Compound, Space group, Case, Functional, Remark, Highest zone-center phonon [cm⁻¹]
In4GaBN6, P3, -, GFN1-xTB (tight binding), without LO-TO splitting, 759
tetragonal Al5Ni2Ti, "I4/mmm, #139", -, SG4, without LO-TO splitting, 370
rhombohedral AlLiS2, "R3m, #160", -, PET-MAD-S 1.6 (machine-learned potential), without LO-TO splitting, 510
monoclinic TaTiO4, "P2_1/c, #14", -, MACE-MPA-0 (machine-learned potential), without LO-TO splitting, 639
tetragonal ZrZnO3, "I4/mcm, #140", -, MACE-MPA-0 (machine-learned potential), without LO-TO splitting, 887
cubic CuMoTi2, "Fm-3m, #225", -, PET-OMat-S (machine-learned potential), without LO-TO splitting, 236
TlMgSbBr6, P312, -, PET-OMAD-S (machine-learned potential), without LO-TO splitting, 238
monoclinic Rb3K3H4F2, "C2, #5", -, SevenNet-0 (machine-learned potential), without LO-TO splitting, 622
hexagonal PdBaO3, "P6_3/mmc, #194", -, MACE-MPA-0 (machine-learned potential), without LO-TO splitting, 545
cubic Sn3MgN, "Pm-3m, #221", -, PET-OMat-S (machine-learned potential), without LO-TO splitting, 126
tetragonal InCu2U2, "P4/mbm, #127", -, MACE-MPA-0 (machine-learned potential), not the ground state; without LO-TO splitting, 209
InB4PSb4, I-4, -, MACE-MPA-0 (machine-learned potential), without LO-TO splitting, 431
monoclinic Al5GaP4Sb2, "Cm, #8", -, PET-OMAD-S+D3(BJ) (machine-learned potential), without LO-TO splitting, 441
orthorhombic Al3InP2Sb2, "Cmm2, #35", -, DFT-PBEsol, without LO-TO splitting, 376
orthorhombic CBr2Se4, "Pna2_1, #33", under 0.5 GPa pressure, MACE-MPA-0+D3(BJ) (machine-learned potential), doubtful: it relaxed to a cell whose proportions differ from the given one's by over 8%; without LO-TO splitting, 744
tetragonal ordered Mg0.25Zn0.75Pd, "P4/mmm, #123", -, DFT-HSE06, without LO-TO splitting, 286
monoclinic C4I2F6Te, "C2/c, #15", -, r2SCAN+D4, without LO-TO splitting, 1762
C18H8N4O2, P21/c, at 2 GPa, HSE06+D3(BJ), without LO-TO splitting, 3265
tetragonal CuPt12Fe3, "P4/mmm, #123", -, SevenNet-0 (machine-learned potential), not the ground state; without LO-TO splitting, 176
monoclinic C10H6O6, "C2/c, #15", under 1.5 GPa pressure, r2SCAN+D3(BJ), without LO-TO splitting, 3319
CrRh, R-3m, -, vdW-DF3-opt2, not the ground state; doubtful; without LO-TO splitting, 199
tetragonal ordered Mg0.5Zn0.5S, "P-4m2, #115", -, SevenNet-l3i5 (machine-learned potential), without LO-TO splitting, 339
TaW7, P4/mmm, -, EAM (force field), without LO-TO splitting, 229
tetragonal In8CuPdNi2, "P422, #89", -, PET-OMat-S (machine-learned potential), without LO-TO splitting, 186